DFT results

* Al2B3N4P in Imm2, [001]–[100] shear strain: +2.25%: DFT (PBE) (remark: doubtful) average ε∞ 6.233, directionally averaged long-wavelength refractive index 2.497
* α-quartz silica: DFT (PBE) average ε∞ 2.507, directionally averaged long-wavelength refractive index 1.583, double refraction (ne − no) 0.011 [experimental value: electronic permittivity = 2.4 (α-quartz), refractive index = 1.544 (quartz, optical frequencies), size of the birefringence = 0.009 (quartz, amethyst quartz)]
* WMoSe4 in Pmma, biaxially strained by +0.5% in the (001) plane: PBE+D3(BJ) (remark: doubtful) average ε∞ 13.54, directionally averaged long-wavelength refractive index 3.679
* zinc-blende gallium phosphide in F-43m: DFT (PBEsol) average ε∞ 10.64, directionally averaged long-wavelength refractive index 3.262, double refraction (ne − no) 0.000 [experimental value: electronic permittivity = 9.11 (cubic), refractive index = 3.31]